Simulation summary

At the PBEsol level, BaAgBr<sub>3</sub> (space group C2/m, #12) shows a S-wave velocity of the polycrystalline material of 1.305 km/s and a θ<sub>D</sub> from the mean sound velocity of 136.8 K.
At the PBEsol level, ordered Cd<sub>0.5</sub>Hg<sub>0.5</sub>S<sub>0.25</sub>Se<sub>0.25</sub>Te<sub>0.5</sub> (space group Amm2, #38) shows a S-wave velocity of the polycrystalline material of 1.408 km/s and a θ<sub>D</sub> from the mean sound velocity of 151.5 K.
At the PBEsol level, CsRbK2O4 (space group C2) shows a S-wave velocity of the polycrystalline material of 1.804 km/s and a θ<sub>D</sub> from the mean sound velocity of 218.0 K.
According to PBEsol, Mg<sub>2</sub>PbSiPAs<sub>3</sub> (space group P1, #1) has a S-wave velocity of the polycrystalline material of 2.276 km/s and a θ<sub>D</sub> from the mean sound velocity of 258.2 K.